* water-solvated [Hf(C7H3NO4)(OH)2(H2O)2] complex, pentagonal bipyramidal, singlet, ligand bound by 2 carboxyl O and 1 ring N; ligand, in any protonation state: dipicolinate: ωB97M-V/SMD//B3LYP-D4 with no outer waters max. WBI(Hf–OH2) 0.35